compound; space group; case; functional; remark; result
tetragonal YAgCr2O8 (yttrium silver chromium oxide); I-4m2; -; r2SCAN; -; "shear modulus 28.8 GPa; Young's modulus 78.6 GPa; Poisson ratio 0.37; density 4.44 g/cm³; hydrostatic bulk modulus 96.0 GPa; universal anisotropy index 3.4"
monoclinic Rb2Sc2SnS6 (rubidium scandium tin sulfide); C2/m; -; r2SCAN+rVV10 shifted to the HSE06 gap; -; "theoretical onset above band gap 0.47 eV; onset of direct absorption at 10 per μm 2.88 eV; direct absorption at 589 nm 0.00 per μm; efficiency of an ideal solar cell 0.5 μm thick by direct absorption 7.5 %"
tetragonal UOTe (uranium oxytelluride); P4/nmm; -; r2SCAN; -; "electrons per atom (filled shells, Te 5s) 1.7; band centre from the Fermi level (filled shells, Te 5s) -10.70 eV; electrons per atom (filled shells, Te 5p) 4.2; band centre from the Fermi level (filled shells, Te 5p) -2.22 eV"
tetragonal LiDy2CuO2Se2; P-4m2; -; r2SCAN; 4f levels left out; theoretical band gap 2.35 eV
KCdCoCl5; C2/c; -; r2SCAN+U+rVV10 shifted to the HSE06 gap; -; "onset of direct absorption at 1 per μm 4.71 eV; theoretical onset above band gap 0.16 eV; onset of direct absorption at 10 per μm 4.79 eV; direct absorption at 589 nm 0.00 per μm; efficiency of an ideal solar cell 0.5 μm thick by direct absorption 0.0 %"
monoclinic NaHg2GaF8 (sodium mercury gallium fluoride); P2/m; -; r2SCAN; -; "electron mass (along b) 0.47 m_e; electron mass (at 5° from [10−1]) 0.50 m_e; electron mass (at 6° from [101]) 0.60 m_e"
Rb2MnSnCl6; Fm-3m; -; r2SCAN+U+rVV10 shifted to the HSE06 gap; -; "refractive index at long wavelengths 1.88; electronic permittivity 3.53; refractive index at 589 nm 1.95; Abbe number 16; onset of direct absorption at 1 per μm 3.60 eV; theoretical onset above band gap 0.26 eV"
orthorhombic CoPd2S4 (cobalt palladium sulfide); Imma; -; r2SCAN; -; "permittivity at 633 nm (ε1) 2.9; permittivity at 633 nm (ε2) 18"
orthorhombic Ca-Rh-In compound CaRhIn4; Pmma; -; r2SCAN; -; "states at the Fermi level per eV per atom of its element (Ca 3d) 0.17; states at the Fermi level per eV per atom of its element (Rh 4d) 0.19; states at the Fermi level per eV per atom of its element (In 5s) 0.025; states at the Fermi level per eV per atom of its element (In 5p) 0.18"
cubic W3Fe3C (tungsten iron carbide); Fd-3m; -; r2SCAN; -; "elastic constant (C11) 460 GPa; elastic constant (C12) 151 GPa; elastic constant (C44) 119 GPa"
orthorhombic Sr2MnHfSe5 (strontium manganese hafnium selenide); Cmc21; -; r2SCAN+rVV10 shifted to the HSE06 gap; -; "theoretical onset above band gap 0.34 eV; onset of direct absorption at 10 per μm 2.55 eV; direct absorption at 589 nm 1.3 per μm; efficiency of an ideal solar cell 0.5 μm thick by direct absorption 20.2 %"
tetragonal Ba-Au-Al compound BaAuAl3; I4mm; -; r2SCAN; -; "nearest neighbours (Au–Al) 2.64 Å; nearest neighbours (Ba–Al) 3.41 Å"
tetragonal BiSn5Te4 (bismuth tin telluride); I4/mmm; -; r2SCAN+rVV10; -; volume 31.4 Å³ per atom
triclinic CaNi2(P2O7)2; P1; -; r2SCAN+U; -; "mean Bader basin volume (Ca) 12.1 Å³; mean Bader basin volume (Ni) 8.7 Å³; mean Bader basin volume (P) 2.8 Å³; mean Bader basin volume (O) 14.5 Å³"
monoclinic Ra2AcAg5S6 (radium actinium silver sulfide); C2/m; -; r2SCAN+rVV10; -; "electrons per atom (filled shells, Ag 4d) 9.8; band centre from the valence band top (filled shells, Ag 4d) -3.56 eV; electrons per atom (filled shells, Ac 6d) 2.0; electrons per atom (filled shells, Ac 5f) 0.5; band centre from the valence band top (filled shells, Ac 5f) -2.42 eV; electrons per atom (filled shells, S 3p) 5.0"
tetragonal PuFePH; P4/nmm; -; HSE06; -; theoretical band gap 0.00 eV
LuNbO4; C2/m; -; r2SCAN; -; formation energy -3.34 eV per atom
cubic Y-Sc-Ru-Rh compound YScRuRh; F-43m; -; r2SCAN; -; formation energy -0.69 eV per atom
Mg14MnZn; Amm2; -; r2SCAN; -; formation energy 0.02 eV per atom
tetragonal Ru-Rh-Pt compound Ru4RhPt4; I4/mmm; -; r2SCAN; -; "unscreened plasma energy of free electrons 5.19 eV; least unscreened plasma energy over polarisations 5.02 eV; plasmonic quality −ε1/ε2 at 633 nm 0.90; sunlight absorbed by an opaque piece 20 %; daylight through a 10 nm film 9 %; width of hyperbolic range 0.00 eV"
scheelite-type lithium lutetium fluoride; -; -; r2SCAN shifted to the HSE06 gap; -; "onset of direct absorption at 1 per μm 10.30 eV; theoretical onset above band gap 0.23 eV; onset of direct absorption at 10 per μm 11.04 eV; direct absorption at 589 nm 0.00 per μm; efficiency of an ideal solar cell 0.5 μm thick by direct absorption 0.0 %"
orthorhombic LaScSi3 (lanthanum scandium silicide); Cmcm; -; r2SCAN; -; "width of hyperbolic range 0.00 eV; mean interband ε2 from 800 to 2500 nm 41"
tetragonal LaCo2GeP; I4mm; -; r2SCAN; -; "Curie temperature 262 K; mean field temperature 355 K; Curie Weiss temperature 355 K; magnon bandwidth 417 meV"
orthorhombic TlClO4 (thallium(I) perchlorate); Pnma; -; r2SCAN; -; "field gradient Vzz (Tl) -3.11 ×10²¹ V/m²; field gradient's asymmetry (Tl) 0.23; field gradient Vzz (Cl) -0.52 ×10²¹ V/m²; field gradient's asymmetry (Cl) 0.59; quadrupole coupling size (Cl) 1.04 MHz; highest NQR line (Cl) 0.546 MHz"
orthorhombic Sc-Sn compound ScSn3; Cmcm; -; r2SCAN; -; "field gradient Vzz (Sc) -0.14 ×10²¹ V/m²; field gradient's asymmetry (Sc) 0.59; quadrupole coupling size (Sc) 0.726 MHz; highest NQR line (Sc) 0.150 MHz"
hexagonal CePrH2Cl4; P-6m2; -; r2SCAN+rVV10; -; "mean Bader basin volume (Ce) 18.7 Å³; mean Bader basin volume (Pr) 18.3 Å³; mean Bader basin volume (H) 7.9 Å³; mean Bader basin volume (Cl) 30.4 Å³"
NaIn2MoF8; C2/m; -; r2SCAN+U; -; "mean Bader charge (Na) 0.91 e; mean Bader charge (In) 1.56 e; mean Bader charge (Mo) 2.16 e; mean Bader charge (F) -0.77 e"
Ba2Pd5Si4; Cmce; -; r2SCAN; -; "interband ε2 (0.5 eV) 48; interband ε2 (0.75 eV) 27; interband ε2 (1 eV) 18; interband ε2 (1.25 eV) 16; interband ε2 (1.5 eV) 19; interband ε2 (2 eV) 12"
triclinic Rb2AgNp3S8 (rubidium silver neptunium sulfide); P1; -; HSE06; -; theoretical least direct gap 0.89 eV
Ni6SbSe2; I4mm; -; r2SCAN; -; formation energy -0.18 eV per atom
monoclinic Tl5NpO6 (thallium neptunium oxide); C2/m; 237Np Mössbauer spectrum; r2SCAN; -; "isomer shift against NpAl2 (Np) -81 mm/s; quadrupole coupling (Np) -50.40 mm/s; field gradient Vzz (Np) -25.8 ×10²¹ V/m²; field gradient's asymmetry (Np) 0.13"
tetragonal Rb2TlBiO4 (rubidium thallium bismuth oxide); I-4; -; r2SCAN; -; "nearest neighbours (Tl–O) 2.17 Å; nearest neighbours (Bi–O) 2.21 Å; nearest neighbours (Rb–O) 2.87 Å"